| crystal | case | method | remark | result |
|---|---|---|---|---|
| β-Si3N4(0001) surface with 6.0 NH2 and 6.0 NH groups per nm² | surface N atom (bonded to H and Si, and to Ti of the adsorbate; accepting an H bond from N; 0.1 Å above the adsorbate-free surface's top heavy atom) beside intact adsorbed TiI4, θ = 0.67 nm⁻² | PBEsol ΔSCF on r2SCAN+rVV10 geometries | its lab check passed, but had no case like this; a bond of the surface opens | core-level N 1s binding energy (from the vacuum level of the adsorbate-free surface, calibrated to one measured line) 400.94 eV; core-level N 1s binding-energy shift (relative to the substrate's own line) 0.39 eV |
| amorphous SiO2 with 4.1 OH groups/nm² | N atom (in C8H25MoN4; bonded to H, 2 C and Mo) of reacted Mo(NMe2)4 (turned into C8H25MoN4 (with H from the slab, on O)), θ = 0.69 nm⁻² | HSE06 ΔSCF on r2SCAN+rVV10 geometries | its lab check passed, but had no case like this; one small patch, and a learned potential made the glass; the surface is metastable, as it has a lower form; other products may be lower | core-level N 1s binding energy (from the vacuum level of the adsorbate-free surface, calibrated to one measured line) 404.99 eV |